Calculated properties

crystal	space group	theory	result
PdPt3Te8	C2/m	r²SCAN+rVV10	colour CIELAB (L*) 86; colour CIELAB (a*) -2; colour CIELAB (b*) 1; colour CIELAB (C*) 2
Ca2SnTe3	Immm	r²SCAN+rVV10	shear modulus 26.1 GPa; Young's modulus 65.1 GPa; Poisson ratio 0.25; density 5.00 g/cm³; hydrostatic bulk modulus 43.2 GPa; universal anisotropy index 1.4